Calculated properties

compound	space group	case	functional	remark	cleavage energy [J/m2]
SiC	R3m	2D sheet, 3 layers	rVV10	-	0.51
CdPSe2S	C2/m	2D sheet, 2 layers	HSE06+D3	-	0.21
ScBr3	R-3	sheet, 3 layers	HSE06+D3	doubtful: the cell may not be fully relaxed	0.15
TaSn2PtSe8	Pm	2D sheet, 2 layers	rVV10	-	0.41